Calculated properties

Hf2Zr3Se7Te3 (P1) by rVV10 => density of states within about 0.4 eV of the Fermi level 0.232 states/eV per atom
rhombohedral C5V2Zr3 (R-3m, No. 166), neutral C vacancy (Vac_{C}) (next to 6 V), periodic cell with 40 atoms by HSE => density of states within about 0.4 eV of the Fermi level 0.219 states/eV per atom
hexagonal C2GaSTi4 (P-6m2, No. 187), substitutional Zn on the Ga site (ZnGa), 1 out of 4 by vdW-DF2 => density of states within about 0.4 eV of the Fermi level 0.414 states/eV per atom
orthorhombic Cu3Pd3Sn2 (Pmm2, No. 25) by GGA-PBEsol => density of states within about 0.4 eV of the Fermi level 0.367 states/eV per atom
trigonal Hf2S2Se4Ta (P3m1, No. 156) by HISS => density of states within about 0.4 eV of the Fermi level 0.207 states/eV per atom
alpha-Ti (P63/mmc, No. 194) by r²SCAN+SOC => density of states within about 0.4 eV of the Fermi level 1.163 states/eV per atom
tetragonal Ba2O6RuTi (I4/mmm, No. 139) by GGA-PBEsol => density of states within about 0.4 eV of the Fermi level 0.307 states/eV per atom, spin polarisation near the Fermi level -39.45 %, largest spin moment on one atom 1.140 μB
Ag5ZnIn (P4/mmm), Sn substituting for In, 1 in 4 by GGA-PBEsol => density of states within about 0.4 eV of the Fermi level 0.338 states/eV per atom
Sc6CoTe2 (P-62m) by HSE => density of states within about 0.4 eV of the Fermi level 0.757 states/eV per atom
Ta2Si3Ge (Amm2) by SCAN+rVV10 => density of states within about 0.4 eV of the Fermi level 0.269 states/eV per atom
monoclinic Ge4Ti3Zr2 (P21/c, No. 14) by GGA-PBEsol => density of states within about 0.4 eV of the Fermi level 0.613 states/eV per atom
tetragonal Al2La3 (P4/mbm, No. 127) by r²SCAN+D3(BJ)+SOC => density of states within about 0.4 eV of the Fermi level 1.117 states/eV per atom
Ta4B3Sn (P63/mmc), neutral B vacancy (site 1 of 2), 48-atom cell by r²SCAN => density of states within about 0.4 eV of the Fermi level 0.297 states/eV per atom
tetragonal MnRh6W (P4/mmm, No. 123) by GGA-PBEsol => density of states within about 0.4 eV of the Fermi level 0.848 states/eV per atom, spin polarisation near the Fermi level 27.99 %, largest spin moment on one atom 3.276 μB
tetragonal CaNNi (P42/mmc, No. 131), substitutional Cu on the Ni site (CuNi), 1 out of 8 by r²SCAN => density of states within about 0.4 eV of the Fermi level 0.385 states/eV per atom, spin polarisation near the Fermi level -15.71 %, largest spin moment on one atom 0.797 μB
monoclinic Cu8In3Mg (Cm, No. 8) by vdW-DF3-opt2 => density of states within about 0.4 eV of the Fermi level 0.351 states/eV per atom